{"formula": "zinc-blende GaAs", "case": "gold at an interstitial site (Au(i)), charge +1", "xc": "HSE06 (partly with r2SCAN force constants) + T-matrix", "remark": "not checked against measurements; the defect's scattering is probably a little low; a charged defect's resonance can depend on the cell's size; rough, as an atom is too loosely held to be harmonic", "lowest phonon scattering resonance frequency (sharp or broad) from phase-shift analysis [THz]": 0.98}
{"formula": "surface step Ir(chd)* → Ir* + chd* on the Ir(211) surface", "case": "chd: 1,3-cyclohexadiene", "xc": "harmonic transition-state theory on RPBE//rev-vdW-DF2", "remark": "the barrier may be too low, as DFT didn't follow the whole path; the barrier may be far too high, as the path may not begin at the reactant's lowest pose; the saddle is mainly another motion than the bond's breaking", "log10 k_fwd (s⁻¹) at 200 °C": 2.0, "log10 k_fwd (s⁻¹) at 300 °C": 3.9, "log10 k_fwd (s⁻¹) at 400 °C": 5.2, "log10 of the site-normalized backward rate constant in s⁻¹ at unit coverages, 300 °C": 2.2}
{"formula": "a-In–Ga–Zn–O with cation ratio In:Ga:Zn = 5:1:6", "case": "O atom (bonded to 2 In and 2 Zn; 3.59 Å from the defect) at interstitial H (charge +1; as a hydroxyl; nearest metals Zn at 2.4 Å, Ga at 2.6 Å, Zn at 2.6 Å, Zn at 2.7 Å and In at 2.8 Å)", "xc": "HSE06 on r2SCAN geometries", "remark": "such values missed their lab check; a learned potential made the glass", "¹⁷O quadrupole coupling constant (C_Q) [MHz]": 1.80}
{"formula": "reactant complex of the gas-phase abstraction Ru(cod)(CO)3 + NH2 → Ru(cyclo[CH2CH2CHCHCH2CHCHCH])(CO)3 + NH3", "case": "doublet; cod: 1,5-cyclooctadiene", "xc": "r2SCAN-D4//ωB97X-D3(BJ)", "remark": "not checked against measurements", "H(298 K) − ΣH(free reactants, 298 K) [kJ/mol]": -11.3}
{"formula": "one Si atom on free-standing graphene with a divacancy rebuilt as three pentagons and three heptagons", "xc": "HSE06-D3(BJ) on r2SCAN+rVV10 geometries", "remark": "barely checked against measurements", "adsorption energy E_ads at the most favourable site (referenced to the free atom, positive means bound) [eV]": 3.40, "energy relative to an adatom on the pristine sheet, at its deepest site [eV]": -2.86}
{"formula": "clean (110) surface of tungsten", "case": "one impact of a neutral 25 eV H atom, incident along the normal, on a line that passes 0.87 Å from W at the top and 0.84 Å from W 2.1 Å below the top, slab at 0 K, depths below the host's highest atom, negative above it", "xc": "r2SCAN molecular dynamics", "remark": "one trajectory, not a mean; leaves out the loss to the electrons, which may be larger", "ΔE_pot at 0.1 fs [eV]": -0.57, "ΔE_pot at 1 fs [eV]": -1.73, "ΔE_pot at 1.9 fs [eV]": -2.35, "ΔE_pot at 2.8 fs [eV]": 1.93, "ΔE_pot at 3.8 fs [eV]": 4.92, "ΔE_pot at 4.7 fs [eV]": -1.11}
{"formula": "aqueous-phase reaction of H3PO4 with Si(SiH3)(OSiH3)3 to form Si(SiH3)(OSiH3)2(OP(O)(OH)2) and SiH3(OH)", "case": "undissociated molecules at 1 mol/L in pure water, no explicit solvent", "xc": "LC-ωPBE-D3(BJ)/SMD//B3LYP-D4", "remark": "checked against only a few measurements", "Gibbs free energy of reaction at 25 °C [kJ/mol]": 12.0}
{"formula": "RuTi", "sg": "Pm-3m", "case": "silver impurity atoms dissolved, rich limits set by the pure elements or spontaneous vacancies, ignoring other compounds", "xc": "r2SCAN", "remark": "this method missed its lab check; may not be converged with the cell's size; this route is in doubt", "equilibrium activation energy Q for diffusion via Ti vacancies in the Ru-rich limit, measured from its lowest-energy site [eV]": 5.02, "equilibrium activation energy for diffusion by the Ti vacancy mechanism, relative to its most stable site (Ti-rich limit) [eV]": 8.52}
{"formula": "missing oxygen atom near the interface of o-Hf0.5Zr0.5O2(100) on a-Al2O3", "case": "5.1 Å into the amorphous Al2O3 from interface 2, at a site bonded to 3 Al, Fermi level at the VBM of orthorhombic Hf0.5Zr0.5O2, against O2 molecules", "xc": "HSE06", "remark": "one site in one model; a lower structure may be missing; not checked against measurements", "defect formation energy in charge state +2 [eV]": -0.18}
{"formula": "the reaction Ru(acac)2(CO)2* → Ru(CH3C(O)CHC(CH2)O)(acac)(CO)2* + H* on Ru(10-15) precovered with 10.6 B per nm²", "case": "1.69 nm² cell, acac: acetylacetonate", "xc": "r2SCAN+rVV10//rev-vdW-DF2", "remark": "the same calculation in rev-vdW-DF2 missed its lab check on clean surfaces' barriers; the search may have missed a lower arrangement of the layer", "transition-state level on the energy profile, with the gas-phase reactant as zero [eV]": -2.91}
{"formula": "ferroelectric orthorhombic HfO2", "case": "carbon–fluorine complex (CO–FO), charge +2, spin 1/2, on the O site with 3 Hf at a mean 2.10 Å and the O site with 3 Hf at a mean 2.10 Å, about C1 symmetry, nucleus: Hf with 7 O at 2.04 to 2.21 Å and 1 C at 2.85 Å, 2.85 Å from the atom with the most spin", "xc": "r2SCAN on HSE06 geometries", "remark": "the electron may be partly the host's own; the isotropic part lacks core polarization", "Hf-177 isotropic HFCC [MHz]": 6.42, "¹⁷⁷Hf anisotropic hyperfine parameter b (A∥ = a + 2b) [MHz]": 1.10}
{"formula": "(0001) face of β-Si3N4 bearing 6.0 NH2 and 6.0 NH per 100 Å²", "case": "reaction Al-N-H* + BCl3 → Al-N-BCl2* + HCl (next cycle's ligand exchange; following N-H* + AlMe3 → N-AlMe2* + CH4 and then N-AlMe2* + NH3 → N-AlMe(NH2)* + CH4 and then N-AlMe(NH2)* + NH3 → N-Al(NH2)2* + CH4; the grafted Al is bonded to one N and two NH2 of the surface), 1.50 nm² cell", "xc": "HSE06-D3(BJ)//r2SCAN+rVV10", "remark": "not checked against measurements", "initial-state adsorption energy ΔE_ads (negative if energetically favourable) [eV]": -2.24, "energy of the separated products relative to the separated reactants [eV]": -0.91, "energy of reaction ΔEr at the most favourable site studied (reactants and products both separated) [eV]": -1.01, "ΔE (separated reactants → adsorbed products, before desorption) [eV]": -1.48, "gaseous product desorption energy [eV]": 0.57}
{"formula": "amorphous In-Ga-Zn oxide (In:Ga:Zn = 1:1:2)", "case": "metal atom (of those within 4 Å) whose 1s level changes most at an O vacancy (charge +2)", "xc": "LAK ΔSCF on r2SCAN geometries", "remark": "not checked against measurements; a learned potential made the glass; without the cell's charged background, about 0.2 eV higher per unit of positive charge; some sites include a lasting rearrangement of the glass", "Zn 2p core-level shift (CLS) averaged over 22 Zn sites and referenced to the mean Zn binding energy in the defect-free film [eV]": 0.70, "lowest Zn 2p binding energy shift among 22 Zn sites with respect to the Zn average in the defect-free film [eV]": -0.14, "maximum ΔEB(Zn 2p) over 22 Zn-occupied sites, referenced to the mean for Zn in the defect-free film [eV]": 1.02, "average Zn 2p chemical shift for zinc bonded to 3 O (18 sites, relative to the mean zinc binding energy in the defect-free film) [eV]": 0.76, "average Zn 2p chemical shift for zinc bonded to 4 O (3 sites, relative to the mean zinc binding energy in the defect-free film) [eV]": 0.43}
{"formula": "amorphous indium-zinc oxide (1:2 In:Zn)", "case": "O atom (bonded to 2 In and 1 Zn; to 2 In and 2 Zn without the defect; 2.63 Å from the defect) at an O vacancy holding one H (charge +1; as H on metal; the missing O was bonded to 3 In and 2 Zn; nearest metals Zn at 1.9 Å, In at 2.1 Å, In at 2.5 Å, In at 2.7 Å and Zn at 2.7 Å)", "xc": "LAK on r2SCAN geometries", "remark": "such values missed their lab check; a learned potential made the glass", "¹⁷O quadrupole coupling constant (C_Q) [MHz]": 4.23}
{"formula": "wurtzite AlN", "case": "scandium–nitrogen complex (Sc(Al)–N(i)), charge -3", "xc": "r2SCAN", "Al Bader charge (one atom, 4.7 Å from the defect center) [e]": 2.39}
{"formula": "perovskite phase of KTaO3", "case": "(110) film at 0% biaxial strain, space group Pm-3m, pseudocubic axes a ≤ b, single domain at 0 K and fixed strain", "xc": "r2SCAN+rVV10 with PBEsol's Born charges and ε∞", "remark": "this method missed its lab check; the soft mode is very sensitive to the pseudopotentials", "mean static relative permittivity": 220, "total (electronic + ionic) out-of-plane dielectric constant": 225, "a-axis static dielectric constant": 222, "static relative permittivity along the b axis": 222, "static permittivity εc": 218}
{"formula": "molecular O2 at an interstitial site in a-InGaZnO4 generated with a cooling rate of 3 K/ps", "xc": "HISS", "remark": "a learned potential made the glass; not checked against measurements; it may sooner change its charge at most sites; a lower hop is often missed; one hop doesn't show how mobile it is; the sites that gave a value needn't be typical", "σ of the lowest single-hop migration energy Em of O2 over void-adjacent sites (q = 0) [eV]": 0.87}
{"formula": "bixbyite In2O3", "sg": "Ia-3", "case": "C on O's site next to Ga on In's site, charge +2, C1 symmetry, local vibrational mode: the highest of 3 found about its light atoms, an asymmetric O-C-O stretch", "xc": "r2SCAN", "remark": "its lab check passed, but had no case like this", "harmonic vibrational frequency shift on substituting ¹³C for the defect's ¹²C [cm-1]": -38.2}
{"formula": "NiSi", "sg": "Pnma", "case": "Co randomly substituted for Ni, 3.1 per 100 lattice sites, or 6% of the Ni sites", "xc": "PBEsol", "d_min(Co–Co) [angstrom]": 2.66, "minimum Co–Ni nearest-neighbor distance [angstrom]": 2.64, "minimum Co–Si nearest-neighbor distance [angstrom]": 2.24, "d_min(Ni–Ni) [angstrom]": 2.63, "minimum Ni–Si nearest-neighbor distance [angstrom]": 2.25, "d_min(Si–Si) [angstrom]": 2.56}
{"formula": "gaseous ScCp2Br", "case": "name: bromobis(cyclopentadienyl)scandium", "xc": "ωB97M-V without VV10//ωB97X-D3(BJ)", "remark": "not checked against measurements", "mean static electronic polarisability [Å3]": 23.0}
{"formula": "gaseous SbH2(tBu)", "case": "name: (tert-butyl)dihydridoantimony", "xc": "binary-encounter-Bethe (BEB) theory on G0W0 levels//ωB97X-D3(BJ)", "remark": "not checked against measurements", "electron-impact total ionization cross section (TICS) at 10 eV [Å²]": 0.284, "electron-impact total ionization cross section (TICS) at 12 eV [Å²]": 1.06, "electron-impact total ionization cross section (TICS) at 15 eV [Å²]": 3.23, "electron-impact total ionization cross section (TICS) at 20 eV [Å²]": 7.48, "electron-impact total ionization cross section (TICS) at 30 eV [Å²]": 13.2, "electron-impact total ionization cross section (TICS) at 50 eV [Å²]": 17.2}
{"formula": "reaction CH2CCHCC* → CH2CCH* + C2* on Al/Cu-terminated η2-CuAl(001) (axes b < c < a)", "xc": "rev-vdW-DF2", "remark": "the surface itself rearranges", "TS bond distance of the cleaving C–C bond [angstrom]": 2.04, "abs(ν_imag) at the TS, rigid slab [cm-1]": 416, "net adsorbate charge at the transition state from Bader analysis [e]": -3.33, "E_ZPE(TS) − E_ZPE(IS) [eV]": -0.08}
{"formula": "amorphous indium-zinc oxide (2:1 In:Zn)", "case": "13 O atoms (those within 4 Å of the defect) at interstitial H (charge -1; as H on metal; nearest metals In at 1.8 Å, In at 2.1 Å, In at 2.4 Å, Zn at 3.0 Å and Zn at 3.1 Å)", "xc": "r2SCAN", "remark": "not checked against measurements; a learned potential made the glass; usually not the lowest form at this charge; without the cell's charged background, about 0.2 eV higher per unit of positive charge", "average O 1s XPS binding-energy shift (initial-state approximation, referenced to the same atoms without the defect) [eV]": -0.19}
{"formula": "interstitial H in the near-interface region of the HfO2/Ga-terminated GaAs(001) system", "case": "5.4 Å into the GaAs from interface 2, the lower cation-terminated (001) face of GaAs against HfO2, bonded to 1 As + 1 Ga at charge +1, bonded to 1 Ga at charge -1", "xc": "HSE06", "remark": "one site in one model; a metastable level; this method missed its lab check", "vertical transition level relative to the valence band maximum of GaAs, q = +1 → 0 [eV]": 1.52, "E_relax after vertical transition (+1 → 0) [eV]": 0.33, "vertical transition level relative to the valence band maximum of GaAs, q = 0 → +1 [eV]": 0.75, "E_relax after vertical transition (0 → +1) [eV]": 0.43, "ΔQ (+1/0) [amu^½ Å]": 3.0}
{"formula": "H2 on the Al/Rh-terminated (110) surface of RhAl at an initial H coverage of 13.8 atoms nm⁻²", "case": "1.01 nm² cell", "xc": "rev-vdW-DF2", "hydrogen–hydrogen bond length in the adsorbate [angstrom]": 0.75}
{"formula": "α-AlF3(01-12) at its sixfold-coordinated site", "case": "ligand transfer F* + AlH(CH3)2 → H* + AlF(CH3)2, which hands H to a top Al atom (originally bonded to 6 F), 1.92 nm² cell", "xc": "transition-state theory on r2SCAN+rVV10", "remark": "this method missed its lab check on barriers; a higher saddle may lie on the way; a lower path may exist; the products lie above the transition state", "log10 of the rate constant in reciprocal seconds for surmounting the barrier from the start of the path, at 150 °C": 0.7, "log10 of the rate constant in reciprocal seconds for surmounting the barrier from the start of the path, at 250 °C": 3.1, "log10 of the rate constant in reciprocal seconds for surmounting the barrier from the start of the path, at 350 °C": 4.8}
{"formula": "the gas-phase ion-pair formation e⁻ + SbCl3(NMe3) → SbCl2(NMe3)⁺ + Cl⁻ + e⁻", "xc": "PBE0-D3(BJ)//ωB97X-D3(BJ)", "remark": "not checked against measurements", "thermodynamic threshold energy at 0 K [eV]": 5.97}
{"formula": "wurtzite GaN", "sg": "P63mc", "case": "As on N's site next to F on N's site, charge +1, spin 1/2, about C1 symmetry, nucleus: Ga with 3 N at 1.93 to 1.94 Å and 1 As at 2.31 Å, 3.69 Å from the atom with the most spin", "xc": "HSE06", "remark": "this charge is never the stable one; the isotropic part lacks core polarization", "⁶⁹Ga isotropic hyperfine coupling [MHz]": 43.8, "dipolar hyperfine coupling T(⁶⁹Ga) (A∥ = A_iso + 2T) [MHz]": 2.96}
{"formula": "diamond cubic Si", "case": "bismuth–platinum complex (BiSi–PtSi), charge 0, spin 1/2, about Cs symmetry, nucleus: Pt with 3 Si at 2.31 to 2.33 Å and 1 Bi at 2.65 Å, part of the defect and with the most spin", "xc": "HSE06", "remark": "transition-metal guests' couplings missed their lab check; the ground state is unsure; the orbital term is left out, and may be large", "anisotropic ¹⁹⁵Pt hyperfine coupling constant b (A∥ = a + 2b) [MHz]": 140}
{"formula": "NbB2", "sg": "P6/mmm", "case": "platinum diffusion via vacancies, on Nb's site, paired with a vacancy of Nb", "xc": "RPBE on r2SCAN geometries", "remark": "not checked against measurements", "solute–vacancy binding energy (positive = attractive) [eV]": 0.51}
{"formula": "first transition state for cleavage of the W–O bond in the WO3 cluster model WO2(OH)-OWO2OH by HF2⁻ in aqueous solution", "case": "6 further explicit waters, etchant at 1 mol/L, a path on which the metal first binds the new group; at this point: W-F forms and H transfer", "xc": "B3LYP-D4/C-PCM", "length of the W–O bond to the leaving group [angstrom]": 1.880, "abs(ν_imag) [cm-1]": 52, "W-F distance (forming bond) [angstrom]": 3.000, "∠(forming bond, bond to LG) [degrees]": 70}
{"formula": "Si0.5Ge0.5(100) with each dimer bearing OH at its Si end and H at its Ge end, on alternating sides from dimer to dimer along the row", "case": "band of the Si-O stretch of OH bonded to Si (mixed with the bend of OH bonded to Si; motion of the slab's own bonds; the higher in wavenumber of 2 such; 2 modes per cell) at the reacting site before the step O-H* + MoO2Cl2 → O-MoO2Cl* + HCl, 1.2 nm² cell", "xc": "PBEsol", "remark": "one random arrangement of the alloy", "mean harmonic wavenumber weighted by IR intensity [cm-1]": 856}